crystal; space group; theory; remark; result
PdBaO3; P63/mmc, no. 194; LDA; doubtful: it includes the strain energy of another functional's geometry; energy relative to the P63mc structure 14.35 meV/atom
TaNbN2; P-62m; r2SCAN; -; density of states within about 0.4 eV of the Fermi level 0.069 states/eV per atom
Mg2CdZnS4; R3m; r2SCAN+D3(BJ); -; mean electron effective mass 0.30 m_e
SrSe4; C2/c, no. 15; r2SCAN; -; lowest optical phonon at the zone centre (negative if imaginary) 22.57 cm⁻¹
Zn2AgRu; Fm-3m, no. 225; PBEsol; without LO-TO splitting; highest zone-center phonon frequency 206 cm-1
BiAu2K3CsSb; Pm, no. 6; r2SCAN+D4; -; formation energy -0.52 eV/atom
RhMo2Nb3; P4/mmm, no. 123; r2SCAN; -; resistivity times mean free path, ρλ (along c) 18.69 10⁻¹⁶ Ω m²
ScBaSiF; P4/nmm, no. 129; PBEsol; -; lowest optical phonon at the zone centre (negative if imaginary) 64.56 cm⁻¹